N dangling bond (backed by two Si) near the interface of Si<sub>4</sub>O<sub>5</sub>N<sub>2</sub> on Si(001), 4.6 Å into the amorphous Si4O5N2 from interface 2, total charge 0, reaction: N• + H2 → N-H + H by HISS (remark: one path at one site in one model; not checked against measurements) -> TS energy referenced to the separated reactants, neutral dangling bond and gas-phase H<sub>2</sub> 0.38 eV, energy of the final state with respect to the neutral dangling bond plus free H<sub>2</sub> -0.53 eV, reaction energy at infinite separation of reactants and products -0.53 eV
N-Ga3 dangling bond near the polar GaN/Si₃N₄ interfaces, 0.8 Å into the GaN from interface 2, the N face, (000-1), of GaN against Si3N4, total charge 0, reaction: N• + H2 → N-H + H by DFT (r2SCAN) (remark: one path at one site in one model; the released atom ends up bonded, not free; not checked against measurements) -> TS energy referenced to the separated reactants, neutral dangling bond and gas-phase H<sub>2</sub> 0.36 eV, reaction energy at infinite separation of reactants and products -0.10 eV
a Si dangling bond (backed by three C) near the interface of Al2O3 on 4H-SiC(0001), 0.9 Å into the 4H-SiC from interface 1, the Si face, (0001), of 4H-SiC against Al2O3, total charge 0, reaction: Si• + H2 → Si-H + H by LC-ωPBE (remark: one path at one site in one model; a doubtful saddle; no saddle lies above both ends; the same calculation in HSE06 missed its lab check) -> TS energy referenced to the separated reactants, neutral dangling bond and gas-phase H<sub>2</sub> 1.12 eV
an N dangling bond (backed by two Si) near the interface of Si3N4 on the polar faces of Al0.25Ga0.75N, 5.5 Å into the amorphous Si3N4 from interface 1, the metal face, (0001), of Al0.25Ga0.75N against Si3N4, total charge 0, reaction: N• + H2 → N-H + H by r²SCAN+rVV10 (remark: one path at one site in one model; the released atom ends up bonded, not free; not checked against measurements) -> TS energy referenced to the separated reactants, neutral dangling bond and gas-phase H<sub>2</sub> 1.02 eV, energy of the final state with respect to the neutral dangling bond plus free H<sub>2</sub> -0.06 eV, reaction energy at infinite separation of reactants and products -0.01 eV
a Ga dangling bond (backed by three N) near the interface of SiO2 on GaN(1-100), 0.7 Å into the GaN from interface 1, total charge 0, reaction: Ga• + H2 → Ga-H + H by LC-ωPBE (remark: one path at one site in one model; a doubtful saddle; no saddle lies above both ends; not checked against measurements) -> TS energy referenced to the separated reactants, neutral dangling bond and gas-phase H<sub>2</sub> 1.27 eV
dangling bond of Si3≡C• type near the SiO<sub>2</sub> interface with both polar faces of 4H-SiC (model 4), 0.8 Å into the 4H-SiC from interface 2, the C face, (000-1), of 4H-SiC against SiO2, total charge 0, reaction: C• + H2 → C-H + H by HISS (remark: one path at one site in one model; the same calculation in HSE06 missed its lab check) -> TS energy referenced to the separated reactants, neutral dangling bond and gas-phase H<sub>2</sub> 1.08 eV, reaction energy at infinite separation of reactants and products 0.10 eV
N dangling bond (backed by two Si) near the interface of Si<sub>2</sub>N<sub>2</sub>O on Si(001), 4.6 Å into the amorphous Si2N2O from interface 1, total charge 0, reaction: N• + H2 → N-H + H by HISS (remark: one path at one site in one model; not checked against measurements) -> TS energy referenced to the separated reactants, neutral dangling bond and gas-phase H<sub>2</sub> 0.69 eV, energy of the final state with respect to the neutral dangling bond plus free H<sub>2</sub> 0.06 eV, reaction energy at infinite separation of reactants and products -0.17 eV
dangling bond on a Si atom back-bonded to two Si atoms and one Ge atom near the interface of nitrided SiO<sub>2</sub> with Si<sub>0.75</sub>Ge<sub>0.25</sub>(110) pseudomorphically strained to Si, 0.6 Å into the Si0.75Ge0.25 from interface 1, total charge 0, reaction: Si• + H2 → Si-H + H by hybrid DFT (HSE06) (remark: one path at one site in one model; the released atom ends up bonded, not free; an end point may not be fully relaxed; more than one step, with one saddle converged; this method missed its lab check) -> TS energy referenced to the separated reactants, neutral dangling bond and gas-phase H<sub>2</sub> 1.26 eV
unsaturated Si bond (backing atoms Ge, Ge, Si) in the vicinity of the boundary between HfO<sub>2</sub>/SiO<sub>2</sub> and Si<sub>0.75</sub>Ge<sub>0.25</sub>(001) constrained to the Si in-plane lattice parameter, 0.6 Å into the Si0.75Ge0.25 from interface 4, the lower (001) face of Si0.75Ge0.25 against SiO2, total charge 0, reaction: Si• + H2 → Si-H + H by HISS (remark: one path at one site in one model; the released atom ends up bonded, not free; an end point may not be fully relaxed; more than one step, with one saddle converged; the same calculation in HSE06 missed its lab check) -> TS energy referenced to the separated reactants, neutral dangling bond and gas-phase H<sub>2</sub> 1.34 eV
silicon dangling bond back-bonded to three silicon atoms near the interface of HfSiO<sub>4</sub> with Si(001), 0.5 Å into the Si from interface 2, the lower (001) face of Si against HfSiO4, total charge 0, reaction: Si• + H2 → Si-H + H by LC-ωPBE (remark: one path at one site in one model; the released atom ends up bonded, not free; an end point may not be fully relaxed; more than one step, with one saddle converged; the same calculation in HSE06 missed its lab check) -> TS energy referenced to the separated reactants, neutral dangling bond and gas-phase H<sub>2</sub> 1.18 eV